* interstitial B at the (112)[11̄0] symmetric tilt grain boundary in C11b WSi₂, lowest-energy interstitial site, one solute atom per 0.82 nm²: DFT-r2SCAN (remark: not checked against measurements) segregation energy from the WSi₂ lattice interior, interstitial reference site (negative = stable segregation) -2.26 eV